Calculated properties

[RPBE] In adatom on θ-TaN(0001) with 1 ML NH at the next N sites (remark: the same calculation in r2SCAN+rVV10 missed its lab check on barriers; an idealized termination): hopping diffusion barrier E_hop along the lowest-barrier direction = 0.074 eV
[RPBE + transition-state theory with a kT/h prefactor] near-interface Si dangling bond backed by three O, SiO2 on Si0.75Ge0.25(110) strained to Si, 4.3 Å into the amorphous SiO2 from interface 2, total charge 0, reaction: Si-H + HF → Si-F + H2 (remark: one path at one site in one model; the products have a lower arrangement; not checked against measurements): log10 of the ZPE-corrected reverse rate constant in s⁻¹ at 125 °C = -16.3, log10 of the ZPE-corrected reverse rate constant in s⁻¹ at 400 °C = -4.2
[RPBE on r2SCAN geometries] TaC (space group No. 225), Cd substitutional on C (Cd_C) (remark: not checked against measurements): Cd impurity formation energy, referenced to bulk Cd and diamond = 7.47 eV
[r²SCAN] amorphous oxide with a metal composition of In:Ga:Zn = 2:3:1, In atom (bonded to 7 O; to 6 O without the defect; 4.00 Å from the defect) at interstitial H (charge -1; as H on metal; nearest metals Ga at 1.9 Å, In at 1.9 Å, Ga at 3.0 Å, Ga at 3.2 Å and Ga at 3.3 Å) (remark: not checked against measurements; a learned potential made the glass; usually not the lowest form at this charge; without the cell's charged background, about 0.2 eV higher per unit of positive charge; with the core hole its sign may differ): initial-state indium 1s core-electron binding energy minus its mean value in the film without defects = 0.07 eV, In 1s binding energy shift without final-state effects, relative to the same atom in the absence of the defect = -0.02 eV
[HISS] missing nitrogen atom with 2 added hydrogen atoms near the interface of Si3N4 with the polar faces of Al0.25Ga0.75N, within Al0.25Ga0.75N at 1.4 Å from interface 1, formed by Si3N4 and the metal-polar (0001) surface of Al0.25Ga0.75N (remark: one site in one model; not checked against measurements): total binding energy with respect to 2 isolated H atoms (positive = stable), with the charge state held at -1 = 3.98 eV, dissociation energy into 2 free H atoms, Fermi level at the CBM of Al0.25Ga0.75N = 3.98 eV
[PBEsol] Cu (space group No. 225), foreign Au atom on the (111) crystal face, Au adatom attached to the close-packed B-type step (triangular microfacet) of unreconstructed vicinal (332), terrace width 11.7 Å, one Au per 7.6 Å of step: vertical distance above the unrelaxed step edge = -0.01 angstrom, signed horizontal distance from the ideal, unrelaxed step edge (downhill positive) = 2.16 angstrom, nearest Au–Cu separation = 2.54 angstrom
[ωB97M-V//ωB97X-D3(BJ)] gas-phase dissociative ionization e⁻ + YCp2(SiH3) → YCp(SiH3) + Cp⁺ + 2 e⁻ (remark: not checked against measurements): E_th (thermochemical, 0 K) = 13.14 eV
[one-shot HSE06 on r2SCAN+rVV10 orbitals and geometries] polar o-phase (Pca21) Hf0.5Zr0.5O2 (101) film with 8 layers of metal ions and vacuum on both sides, 3 NH3 adsorbed for every 37 Å² of each face, alternately stacked Hf and Zr planes, polar direction parallel to c (remark: not checked against measurements): energy of the parent bulk crystal relative to the bulk monoclinic (P21/c) phase = 66.1 meV per cation